Relaxed structures from a DFT study of Pt at the coincidence interface of Cu(111) with O-terminated α-quartz SiO2(0001)

They can include metastable forms and reference structures, such as a clean host or a free molecule. Learned potentials proposed many of the starting structures, and made any amorphous part.

A periodic cell (Cu86O36PtSi15), relaxed in r2SCAN with the first 21 atoms held:
138
Lattice="7.585 4.3792 0 -7.585 4.3792 0 0.9284 1.6236 25.1475" pbc="T T T"
Si -5.202 5.273 21.644
Si -0.145 5.273 21.644
Si 4.911 5.273 21.644
O -0.626 3.957 22.442
O 4.431 3.957 22.442
O 1.903 8.336 22.442
O -5.014 6.44 22.781
O 0.042 6.44 22.781
O 5.099 6.44 22.781
Cu -2.304 3.803 23.806
Cu 2.752 3.803 23.806
Cu 0.224 8.182 23.806
Cu 0.218 3.717 24.172
Cu -6.228 5.935 24.248
Cu -3.625 5.899 24.156
Cu -1.172 5.935 24.248
Cu 1.432 5.899 24.156
Cu 3.885 5.936 24.248
Cu 6.489 5.899 24.156
Cu -2.31 8.096 24.172
Cu 2.747 8.097 24.172
Cu -2.053 1.409 1.006
Cu 0.505 1.426 1.02
Cu -3.323 3.569 0.988
Cu 1.734 3.57 0.988
Cu -4.581 5.788 1.006
Cu -2.023 5.805 1.02
Cu 0.476 5.788 1.005
Cu 3.032 5.804 1.021
Cu -0.795 7.949 0.99
Cu -5.832 3.582 1.073
Cu -0.777 3.581 1.073
Cu 4.281 3.582 1.073
Cu -2.06 2.87 3.087
Cu 0.487 2.871 3.103
Cu 2.998 2.87 3.086
Cu -5.84 5.064 3.088
Cu -3.314 5.058 3.071
Cu -0.782 5.065 3.087
Cu 1.743 5.058 3.072
Cu 4.274 5.065 3.087
Cu 6.799 5.058 3.072
Cu 0.468 7.25 3.086
Cu -2.042 7.25 3.107
Cu 3.016 7.25 3.103
Cu -0.795 2.146 5.141
Cu -2.058 4.338 5.142
Cu 2.999 4.338 5.142
Cu -3.325 6.524 5.145
Cu 1.734 6.526 5.138
Cu 0.47 8.716 5.144
Cu 1.741 2.148 5.161
Cu -4.581 4.34 5.155
Cu 0.475 4.34 5.155
Cu 5.531 4.34 5.157
Cu -0.788 6.527 5.162
Cu 4.27 6.528 5.161
Cu 0.462 1.421 7.196
Cu -3.32 3.618 7.23
Cu -0.803 3.614 7.2
Cu 1.736 3.617 7.229
Cu 4.253 3.612 7.2
Cu -4.59 5.804 7.239
Cu -2.066 5.801 7.198
Cu 0.471 5.805 7.229
Cu 2.991 5.802 7.195
Cu 5.526 5.808 7.231
Cu -0.794 7.997 7.233
Cu 1.724 7.992 7.196
Cu 0.445 2.875 9.235
Cu 4.229 5.066 9.248
Cu -2.084 7.26 9.249
Cu 2.969 7.263 9.234
Cu -2.046 2.899 9.317
Cu 3.011 2.897 9.321
Cu -5.896 5.059 9.256
Cu -3.312 5.096 9.318
Cu -0.828 5.07 9.252
Cu 1.744 5.093 9.31
Cu 6.793 5.092 9.32
Cu 0.476 7.273 9.318
Cu 1.693 2.118 11.215
Cu 0.415 4.342 11.2
Cu -4.644 4.358 11.213
Cu 5.439 4.386 11.223
Cu -0.815 6.469 11.229
Cu 4.217 6.511 11.202
Cu -0.82 2.164 11.449
Cu -2.112 4.319 11.437
Cu 2.934 4.324 11.433
Cu 1.714 6.54 11.434
Cu -3.367 6.533 11.463
Cu 0.433 8.712 11.454
Cu 1.024 3.266 13.296
Pt -1.479 7.638 13.258
Cu 3.599 7.615 13.294
O -2.422 4.148 13.433
O 2.587 4.169 13.421
O 2.038 6.7 13.443
O -0.533 2.342 13.474
O -3.206 6.637 13.499
O 0.261 8.614 13.466
Si -2.73 5.389 14.421
Si 2.361 5.436 14.397
Si 7.455 5.48 14.428
O 3.715 5.776 15.23
O 1.189 1.518 15.283
O -1.415 5.79 15.288
O -3.915 4.969 15.443
O 1.147 5.106 15.42
O 6.269 5.08 15.463
Si -5.252 5.323 16.275
Si -0.209 5.326 16.266
Si 4.882 5.326 16.258
O -0.603 3.92 16.95
O 1.847 8.319 16.941
O 4.462 3.937 16.958
O 5.076 6.503 17.339
O -4.972 6.464 17.371
O 0.001 6.479 17.368
Si -1.559 3.219 18.056
Si 3.524 3.22 18.069
Si 0.943 7.589 18.067
O -2.501 4.343 18.726
O 2.557 4.328 18.73
O 0.001 8.697 18.757
O -0.62 2.489 19.144
O 1.918 6.871 19.131
O -3.115 6.896 19.166
Si 2.394 5.497 19.844
Si -2.66 5.503 19.85
Si 7.445 5.498 19.857
O -6.29 5.758 20.544
O -1.231 5.754 20.546
O 3.825 5.755 20.54
O -3.773 5.029 20.914
O 1.286 5.03 20.916
O 6.346 5.031 20.936
